First-principles data

Compound & Space group & Case & Method & Remark & Result \\
\hline
Be2Cu & Fd-3m & Pd substituting for Cu, 25% Pd & DFT-PBE & - & electronic DOS in a window of about ±0.4 eV centered on the Fermi energy 0.184 states/eV per atom \\
MgMn$_6$AlGa$_2$As$_3$ & P$\bar{6}$m2, #187 & - & DFT (LDA) & - & electronic DOS in a window of about ±0.4 eV centered on the Fermi energy 0.752 states/eV per atom; spin polarization around the Fermi energy 12.74 %; maximum atom-resolved spin moment 1.877 μ_B \\
BeHgZnTe3 & Cm & (010) surface, 8.5 Å film & PW91 & - & IP 5.2 eV \\
FeB-type ZrSi & - & Zr-site Nb (Nb$_{Zr}$), under -0.75% of biaxial strain in the (010) plane, 25% Nb & DFT-r2SCAN & - & electronic DOS in a window of about ±0.4 eV centered on the Fermi energy 0.369 states/eV per atom \\
vacancy-ordered double perovskite Cs$_2$PtBr$_6$(110) surface & - & 15.6 Å film & PET-OMAD-S (machine-learned potential) & - & specific surface energy 0.1 J/m² \\
SnGe2SeTe2 & Cm & (010) surface, 10.4 Å film & DFT-PBEsol & - & avg. NN distance r$_{NN}$ 2.691 Å; extent of the slab's atomic coordinates along the surface normal 8.453 Å; shortest interatomic distance 2.427 Å \\
MgCd$_3$Zn$_2$O$_6$ & P3m1, #156 & neutral O self-interstitial (O$_{i}$), 36-atom cell & HSE06@PBE & - & calculated largest gap near E$_F$ 1.607 eV; calculated energy gap between occupied and unoccupied states 1.607 eV \\
zinc blende Si$_{0.5}$Ge$_{0.5}$ & - & Ge-site As (As$_{Ge}$), 1 in 16 & DFT-PBEsol & doubtful: it includes the strain energy of another functional's geometry & substitutional energy 0.6 eV \\